DFT results

With HSE06 hybrid DFT, we obtain for triclinic C₇H₇NO₆Sr in P-1, No. 2 a calculated minimum direct band gap of 4.82 eV and a bandgap calculated with spin–orbit coupling (SOC) of 4.77 eV.
With HSE06 hybrid DFT, we obtain for ternary skutterudite Ge₃Ir₂S₃ a calculated minimum direct band gap of 1.84 eV, a bandgap calculated with spin–orbit coupling (SOC) of 1.59 eV and a calculated direct gap E_g,dir with spin-orbit coupling included of 1.84 eV.